Simulation summary

| crystal | system | method | remark | result |
|---|---|---|---|---|
| otherwise H-passivated (112̄0) surface of 4H-SiC | band of the antisymmetric deformation of SiH3 bonded to C (the higher in wavenumber of 2 such; one mode per cell) at the reacting site after the step SiH4(g) → SiH3* + H* (at two bonded surface atoms (bare Si and bare C)), in-plane cell area of 1.1 nm² | DFT (PBEsol) | not checked against measurements; the product may have lower forms; rough, from few k-points | in-plane infrared intensity Ix + Iy per cell 17 km/mol |
| reaction CH₃CF₃(g) → CF₃CH₂(g) + H(g) | parent molecule: 1,1,1-trifluoroethane | B2GP-PLYP-D3(BJ)//ωB97X-D3(BJ) | not checked against measurements | bond cleavage energy at 0 K 4.41 eV |
| intermediate in the aqueous oxidation of the Ge-Ge bond of GeHF2-GeH3 (a cluster model of germanium) by H2O2 | 3 further explicit waters, etchant at 1 mol/L, multistep oxidation; at this point: adduct | ωB97M-V/SMD//B3LYP-D4 | - | Ge-Ge Wiberg bond order (bond to the leaving group) 0.94; IAO atomic charge at the Ge centre 1.08 e; IAO-derived partial atomic charge on the Ge being displaced 0.27 e; Ge–O Wiberg index for the newly created bond 0.59 |
| OH⁻-mediated Si–Ge bond scission in the SiGe model cluster SiF₃-GeH₃ in water | 3 added explicit waters, c(etchant) = 1 mol/L, along the associative path | LC-ωPBE-D3(BJ)/SMD//B3LYP-D4 | this method missed its lab check | Gibbs free energy of the reactant complex relative to the separated reactants at 25 °C 34.7 kJ mol⁻¹; Gibbs free energy of the first intermediate (adduct) relative to the separated reactants at 25 °C 17.5 kJ mol⁻¹; relative Gibbs energy of the adduct INT2 (25 °C, separated reactants as zero) -66.5 kJ mol⁻¹; Gibbs free energy of TS3 (Si-Ge bond cleavage) relative to the separated reactants at 25 °C 8.5 kJ mol⁻¹; relative free energy ΔG of the bond-cleaved intermediate Int3 bearing a new group on the centre at 25 °C (separated reactants taken as zero) -12.7 kJ mol⁻¹; Gibbs energy of the fourth intermediate relative to the separated reactants (with the bond broken and a new group on the center, 25 °C) -19.1 kJ/mol |